Ag₂CuInS₄ (I4̄), 300 K by r2SCAN (remark: metallic, and in good metals electrons carry most of the heat; the lattice part leaves out scattering by electrons, so may be too high) → single-grain lattice thermal conductivity κ_l (a axis, 100 nm grain) 1.7 W/(m K), lattice contribution to the thermal conductivity along b within one grain of size 100 nm 1.7 W/(m K), single-grain lattice thermal conductivity κ_l (c axis, 100 nm grain) 1.6 W/(m K)
TeS₂ (C2), 300 K by r2SCAN+rVV10 → single-grain lattice thermal conductivity κ_l (a axis, 100 nm grain) 0.71 W/(m K), lattice contribution to the thermal conductivity along b within one grain of size 100 nm 1.6 W/(m K), single-grain lattice thermal conductivity κ_l (c axis, 100 nm grain) 3.2 W/(m K)
ZnCrN₂ (Pna2₁), 300 K by r2SCAN → single-grain lattice thermal conductivity κ_l (a axis, 100 nm grain) 11 W/(m K), lattice contribution to the thermal conductivity along b within one grain of size 100 nm 10 W/(m K), single-grain lattice thermal conductivity κ_l (c axis, 100 nm grain) 11 W/(m K)
V₂O₅ (C2/m), 600 K by r2SCAN+rVV10 → single-grain lattice thermal conductivity κ_l (a axis, 100 nm grain) 2.9 W/(m K), lattice contribution to the thermal conductivity along b within one grain of size 100 nm 4.8 W/(m K), single-grain lattice thermal conductivity κ_l (c axis, 100 nm grain) 2.0 W/(m K)
AgZn₂MnSe₄ (I4̄2m), 300 K by r2SCAN (remark: metallic, and in good metals electrons carry most of the heat; the lattice part leaves out scattering by electrons, so may be too high) → single-grain lattice thermal conductivity κ_l (a axis, 100 nm grain) 1.7 W/(m K), lattice contribution to the thermal conductivity along b within one grain of size 100 nm 1.7 W/(m K), single-grain lattice thermal conductivity κ_l (c axis, 100 nm grain) 1.4 W/(m K)
BeGeAsP (I2₁2₁2₁), 300 K by r2SCAN → single-grain lattice thermal conductivity κ_l (a axis, 100 nm grain) 13 W/(m K), lattice contribution to the thermal conductivity along b within one grain of size 100 nm 13 W/(m K), single-grain lattice thermal conductivity κ_l (c axis, 100 nm grain) 11 W/(m K)
ThWO₄(TeO₃) (P2₁/c), 300 K by r2SCAN → single-grain lattice thermal conductivity κ_l (a axis, 100 nm grain) 2.4 W/(m K), lattice contribution to the thermal conductivity along b within one grain of size 100 nm 1.3 W/(m K), single-grain lattice thermal conductivity κ_l (c axis, 100 nm grain) 1.1 W/(m K)
ScAsO3 (C2/c), at 300 K by r2SCAN → single-grain lattice thermal conductivity κ_l (a axis, 100 nm grain) 3.9 W/(m K), lattice contribution to the thermal conductivity along b within one grain of size 100 nm 2.7 W/(m K), single-grain lattice thermal conductivity κ_l (c axis, 100 nm grain) 4.2 W/(m K)
Y₃ScO₆ (Cmc2₁), 300 K by r2SCAN → single-grain lattice thermal conductivity κ_l (a axis, 100 nm grain) 3.0 W/(m K), lattice contribution to the thermal conductivity along b within one grain of size 100 nm 2.6 W/(m K), single-grain lattice thermal conductivity κ_l (c axis, 100 nm grain) 4.0 W/(m K)
CuInS₂ (Pna2₁), 300 K by r2SCAN → single-grain lattice thermal conductivity κ_l (a axis, 100 nm grain) 3.3 W/(m K), lattice contribution to the thermal conductivity along b within one grain of size 100 nm 3.1 W/(m K), single-grain lattice thermal conductivity κ_l (c axis, 100 nm grain) 3.8 W/(m K)
LaPtSbO₆ (P312), 600 K by r2SCAN → single-grain lattice thermal conductivity κ_l (a axis, 100 nm grain) 3.8 W/(m K), lattice contribution to the thermal conductivity along b within one grain of size 100 nm 3.8 W/(m K), single-grain lattice thermal conductivity κ_l (c axis, 100 nm grain) 2.4 W/(m K)
BaSr₂AlO₄F (I4/mcm), 300 K by r2SCAN → single-grain lattice thermal conductivity κ_l (a axis, 100 nm grain) 2.7 W/(m K), lattice contribution to the thermal conductivity along b within one grain of size 100 nm 2.7 W/(m K), single-grain lattice thermal conductivity κ_l (c axis, 100 nm grain) 2.6 W/(m K)
Ba2MnHfSe5 (Cmc21), at 600 K by r2SCAN+rVV10 → single-grain lattice thermal conductivity κ_l (a axis, 100 nm grain) 0.95 W/(m K), lattice contribution to the thermal conductivity along b within one grain of size 100 nm 0.40 W/(m K), single-grain lattice thermal conductivity κ_l (c axis, 100 nm grain) 0.44 W/(m K)
Mg₂GaTaN₄ (Pmn2₁), 600 K by r2SCAN → single-grain lattice thermal conductivity κ_l (a axis, 100 nm grain) 13 W/(m K), lattice contribution to the thermal conductivity along b within one grain of size 100 nm 6.7 W/(m K), single-grain lattice thermal conductivity κ_l (c axis, 100 nm grain) 10 W/(m K)
CmCl3 (P63/m), at 600 K by r2SCAN → single-grain lattice thermal conductivity κ_l (a axis, 100 nm grain) 0.77 W/(m K), lattice contribution to the thermal conductivity along b within one grain of size 100 nm 0.77 W/(m K), single-grain lattice thermal conductivity κ_l (c axis, 100 nm grain) 1.2 W/(m K)
Na₃CoO₃ (P1̄), 300 K by r2SCAN+U → single-grain lattice thermal conductivity κ_l (a axis, 100 nm grain) 2.2 W/(m K), lattice contribution to the thermal conductivity along b within one grain of size 100 nm 2.6 W/(m K), single-grain lattice thermal conductivity κ_l (c axis, 100 nm grain) 2.5 W/(m K)
Li₃RhH₄ (Cmcm), 300 K by r2SCAN → single-grain lattice thermal conductivity κ_l (a axis, 100 nm grain) 2.5 W/(m K), lattice contribution to the thermal conductivity along b within one grain of size 100 nm 3.1 W/(m K), single-grain lattice thermal conductivity κ_l (c axis, 100 nm grain) 2.8 W/(m K)
BiCoSbO6 (P42nm), at 300 K by r2SCAN+U → single-grain lattice thermal conductivity κ_l (a axis, 100 nm grain) 8.1 W/(m K), lattice contribution to the thermal conductivity along b within one grain of size 100 nm 8.1 W/(m K), single-grain lattice thermal conductivity κ_l (c axis, 100 nm grain) 7.0 W/(m K)
CuMgCoF₆ (C2/c), 300 K by r2SCAN+U → single-grain lattice thermal conductivity κ_l (a axis, 100 nm grain) 3.5 W/(m K), lattice contribution to the thermal conductivity along b within one grain of size 100 nm 2.9 W/(m K), single-grain lattice thermal conductivity κ_l (c axis, 100 nm grain) 2.3 W/(m K)
CdSO₄·H₂O (P2₁/c), 300 K by r2SCAN → single-grain lattice thermal conductivity κ_l (a axis, 100 nm grain) 1.5 W/(m K), lattice contribution to the thermal conductivity along b within one grain of size 100 nm 1.4 W/(m K), single-grain lattice thermal conductivity κ_l (c axis, 100 nm grain) 1.0 W/(m K)
Ag₂FeGaO₄ (P3̄m1), 600 K by r2SCAN+U → single-grain lattice thermal conductivity κ_l (a axis, 100 nm grain) 6.7 W/(m K), lattice contribution to the thermal conductivity along b within one grain of size 100 nm 6.7 W/(m K), single-grain lattice thermal conductivity κ_l (c axis, 100 nm grain) 7.6 W/(m K)
BiMgIrO₆ (P3̄1c), 300 K by r2SCAN → single-grain lattice thermal conductivity κ_l (a axis, 100 nm grain) 4.4 W/(m K), lattice contribution to the thermal conductivity along b within one grain of size 100 nm 4.4 W/(m K), single-grain lattice thermal conductivity κ_l (c axis, 100 nm grain) 2.0 W/(m K)
BaP₂ (P2₁/c), 300 K by r2SCAN+rVV10 → single-grain lattice thermal conductivity κ_l (a axis, 100 nm grain) 0.72 W/(m K), lattice contribution to the thermal conductivity along b within one grain of size 100 nm 0.66 W/(m K), single-grain lattice thermal conductivity κ_l (c axis, 100 nm grain) 0.71 W/(m K)
BaSrMgBi₂ (Cmc2₁), 600 K by r2SCAN+rVV10 → single-grain lattice thermal conductivity κ_l (a axis, 100 nm grain) 0.84 W/(m K), lattice contribution to the thermal conductivity along b within one grain of size 100 nm 0.54 W/(m K), single-grain lattice thermal conductivity κ_l (c axis, 100 nm grain) 0.49 W/(m K)
HoAsSe (Pnma), at 300 K by r2SCAN (remark: metallic, and in good metals electrons carry most of the heat; the lattice part leaves out scattering by electrons, so may be too high) → single-grain lattice thermal conductivity κ_l (a axis, 100 nm grain) 1.8 W/(m K), lattice contribution to the thermal conductivity along b within one grain of size 100 nm 6.3 W/(m K), single-grain lattice thermal conductivity κ_l (c axis, 100 nm grain) 5.4 W/(m K)
Al₂TeSe₂ (I4₁md), 300 K by r2SCAN+rVV10 → single-grain lattice thermal conductivity κ_l (a axis, 100 nm grain) 1.8 W/(m K), lattice contribution to the thermal conductivity along b within one grain of size 100 nm 1.8 W/(m K), single-grain lattice thermal conductivity κ_l (c axis, 100 nm grain) 1.7 W/(m K)
Ni₂PdO₄ (Cmmm), 600 K by r2SCAN+U → single-grain lattice thermal conductivity κ_l (a axis, 100 nm grain) 3.4 W/(m K), lattice contribution to the thermal conductivity along b within one grain of size 100 nm 3.6 W/(m K), single-grain lattice thermal conductivity κ_l (c axis, 100 nm grain) 9.9 W/(m K)
Nb₅Si₃ (I4/mcm), 600 K by r2SCAN (remark: metallic, and in good metals electrons carry most of the heat; by r2SCAN, their part is 29 W/(m K) at 300 K; the lattice part leaves out scattering by electrons, so may be too high) → single-grain lattice thermal conductivity κ_l (a axis, 100 nm grain) 4.3 W/(m K), lattice contribution to the thermal conductivity along b within one grain of size 100 nm 4.3 W/(m K), single-grain lattice thermal conductivity κ_l (c axis, 100 nm grain) 4.7 W/(m K)
Zn2TaN3 (Cmc21), at 300 K by r2SCAN → single-grain lattice thermal conductivity κ_l (a axis, 100 nm grain) 9.9 W/(m K), lattice contribution to the thermal conductivity along b within one grain of size 100 nm 10 W/(m K), single-grain lattice thermal conductivity κ_l (c axis, 100 nm grain) 12 W/(m K)
La₂MnTiS₆ (P2₁/c), 300 K by r2SCAN → single-grain lattice thermal conductivity κ_l (a axis, 100 nm grain) 1.0 W/(m K), lattice contribution to the thermal conductivity along b within one grain of size 100 nm 1.1 W/(m K), single-grain lattice thermal conductivity κ_l (c axis, 100 nm grain) 1.2 W/(m K)
MgMnSnO₄ (Imma), 300 K by r2SCAN+U → single-grain lattice thermal conductivity κ_l (a axis, 100 nm grain) 7.2 W/(m K), lattice contribution to the thermal conductivity along b within one grain of size 100 nm 9.2 W/(m K), single-grain lattice thermal conductivity κ_l (c axis, 100 nm grain) 6.8 W/(m K)
La2O3 (R-3c), at 300 K by r2SCAN → single-grain lattice thermal conductivity κ_l (a axis, 100 nm grain) 3.8 W/(m K), lattice contribution to the thermal conductivity along b within one grain of size 100 nm 3.8 W/(m K), single-grain lattice thermal conductivity κ_l (c axis, 100 nm grain) 2.9 W/(m K)